Computed values

When GeO<sub>4</sub>Ti (space group Immm) is calculated with DFT (PBE) (remark: doubtful: it includes the strain energy of another functional's geometry), the energy of mixing from TiO2 and GeO2 in the I4/mmm structure is 3.735 meV/atom. We ran DFT (PBE) on C<sub>3</sub>HfNZr<sub>3</sub> (space group C2/m) and found that its volume is 13 Å³/atom. We ran DFT (PBE) on the (10-10) face of wurtzite aluminium antimonide (film 11.4 angstroms in thickness) and found that its surface energy is 0.5 J/m2. When the (100) surface of RuB2 (space group Pmmn) (8.6 Å film) is calculated with optB88-vdW (remark: doubtful: it includes the strain energy of another functional's geometry), the surface energy is 2.7 J/m2. When double perovskite barium yttrium tantalate (space group Fm-3m) is calculated with DFT (r2SCAN) (remark: doubtful: it includes the strain energy of another functional's geometry), the formation energy is -3.5 eV/atom. We ran DFT (PBE) on the (100) surface of TiGeSi (space group Fdd2) (7.3 Å film) (remark: doubtful: it includes the strain energy of another functional's geometry) and found that its surface energy is 1.8 J/m2. When a substitutional Ga impurity at the Cd site in CdMgO<sub>4</sub>Zn<sub>2</sub> (space group Pmm2) (-3% biaxial strain in the (100) plane ({100} in the parent tetragonal cell), 1/4 doping) is calculated with PET-MAD-S 1.6 (machine-learned potential), the substitution energy is -2.1 eV. We ran DFT (PBEsol) on the (100) face of NNbO (space group I4<sub>1</sub>md) (film 7.8 angstroms in thickness) and found that its ionization potential is 6.4 eV.